Crystal, Symmetry, Functional, Enthalpy of formation [eV per atom]
Sr3Pt2Ga4, C2/m, DFT-r2SCAN, -0.77
C12H10CoN4O6V2, No. 2, r2SCAN+rVV10, -0.57
Cs2Tl2CdF6, No. 12, DFT-r2SCAN, -2.38
Cs2HgCdCl6, No. 225, r2SCAN+rVV10, -1.68
TaIr2Ge2, Pnnm, DFT-r2SCAN, -0.50
LiW6CCl18, No. 1, r2SCAN+U, -0.91
BaCm2F8, C2/m, DFT-r2SCAN, -4.25
PtAu3, No. 12, DFT-r2SCAN, 0.02